First-principles data

Li3PSe2S2 (Fmm2), 1 + 1 superlattice / GGA-PBE / mean nearest-neighbour (NN) distance of sulfur for a coordination number of 4 2.383 Å